Calculated properties

Q: What does vdW-DF3-opt2 give for monoclinic Ba2 Br2 C1 N1 P1 (Cm) (remark: doubtful: the cell and its end members may not have kept one structure)?
A: The E$_{mix}$ (ref. Ba$_{2}$CN$_{2}$Br$_{2}$ and Ba$_{2}$CP$_{2}$Br$_{2}$, both C2/m) is 25.63 meV per atom.